crystal & case & functional & remark & BH [GPa] & Hill shear modulus, GH [GPa] \\
\hline
layered Y-doped Pca2₁ HfO2, Y on 12.5% of cation sites filling adjacent cation planes ⊥ b in turn, with compensating vacancies on 3.12% of O sites & relaxed lattice, Hf28Y4O62 simulation cell & r2SCAN+rVV10 & not checked against measurements & 211 & 100 \\
Pca2₁ Hf0.75Zr0.25O2 with 6.25% Al on cation sites, compensated by vacancies on 1.56% of O sites & fully relaxed, single Hf23Zr7Al2O63 SQS & HSE06 & not checked against measurements & 196 & 93 \\